First-principles data

NaOs3O9 (P-3m1) by r2SCAN meta-GGA -> net magnetic moment 0.00 μB per atom
AlVO3 (C2/m) by DFT (PBE) -> net magnetic moment 0.40 μB per atom
LiEu₂Ge₃ (C2/m, #12) by r2SCAN meta-GGA -> net magnetic moment 0.00 μB per atom
rubidium stannate (Cmcm, #63) by r²SCAN+rVV10 -> net magnetic moment 0.00 μB per atom
cadmium(II) hydroxide (P3̄m1, #164) by r2SCAN meta-GGA -> net magnetic moment 0.00 μB per atom
Ta₂BO₂ (P3̄m1, #164) by r²SCAN+rVV10 -> net magnetic moment 0.00 μB per atom
LiTl₃MnCl₆ (R3̄m, #166) by r²SCAN+U+rVV10 -> net magnetic moment 0.00 μB per atom
CdAs₂Te₄ (R3̄m, #166) by r2SCAN meta-GGA -> net magnetic moment 0.00 μB per atom
URh2Si2 (I4/mmm) by r2SCAN meta-GGA -> net magnetic moment 0.00 μB per atom
LaHf₄Zn₈ (P4/mmm, #123) by r2SCAN meta-GGA -> net magnetic moment 0.00 μB per atom
MnNiSb (P63/mmc) by r2SCAN meta-GGA -> net magnetic moment 1.27 μB per atom [experiment: MnNiSb (C1_b half-Heusler, F-43m): saturation moment per atom = 1.33 μB]
TlFeF₆ (R3̄, #148) by PBE0 -> net magnetic moment 0.00 μB per atom
FeRh₂Se₄ (C2/m, #12) by r2SCAN meta-GGA -> net magnetic moment 0.00 μB per atom
V₂O₃F (Amm2, #38) by r²SCAN+U -> net magnetic moment 0.50 μB per atom
Sc₈Ru₅Si₃ (Pm3̄m, #221) by r2SCAN meta-GGA -> net magnetic moment 0.00 μB per atom
RbBeCl₃ (P3₁, #144) by r²SCAN+rVV10 -> net magnetic moment 0.00 μB per atom
manganese(II) metaphosphate (I4₁22, #98) by DFT (PBE) -> net magnetic moment 0.00 μB per atom
CsTc₃Te₆ (P1̄, #2) by r²SCAN+rVV10 -> net magnetic moment 0.00 μB per atom
RbSbOF₄ (P1̄, #2) by r2SCAN meta-GGA -> net magnetic moment 0.00 μB per atom
RbTlSe (Pnma, #62) by r²SCAN+rVV10 -> net magnetic moment 0.00 μB per atom
Fe2ClF5 (Imm2) by r²SCAN+rVV10 -> net magnetic moment 0.00 μB per atom
Cr₆Re₅C₇ (P6̄m2, #187) by r2SCAN meta-GGA -> net magnetic moment 0.00 μB per atom
W₃Se₄Br₄ (P3m1, #156) by r²SCAN+rVV10 -> net magnetic moment 0.00 μB per atom
LaNi₂Zn₂ (I4/mmm, #139) by r2SCAN meta-GGA -> net magnetic moment 0.00 μB per atom
SrCa2MoO6 (P21/c) by r2SCAN meta-GGA -> net magnetic moment 0.00 μB per atom
(C4H4N2)(C2Cl2) (Pmmm) by r²SCAN+D4 -> net magnetic moment 0.00 μB per atom
wurtzite CuCl (P63mc) by r2SCAN meta-GGA -> net magnetic moment 0.00 μB per atom
NaPtAs (Cmcm, #63) by r2SCAN meta-GGA -> net magnetic moment 0.00 μB per atom
La₂VMoO₆ (P2₁/c, #14) by r²SCAN+U+rVV10 (remark: the magnetic order is undecided) -> net magnetic moment 0.10 μB per atom
TiMo₂B₆ (R3̄m, #166) by r2SCAN meta-GGA -> net magnetic moment 0.00 μB per atom
hollandite titania (I4/m, #87) by HSE06 hybrid DFT -> net magnetic moment 0.00 μB per atom
AgCuO₂ (C2/m, #12) by r2SCAN meta-GGA -> net magnetic moment 0.00 μB per atom